[r2SCAN] Sn6Fe4Mg [I-42m, #121]: density of states within about 0.4 eV of the Fermi level = 0.563 states/eV per atom, spin polarisation near the Fermi level = -21.64 %, largest spin moment on one atom = 2.409 μB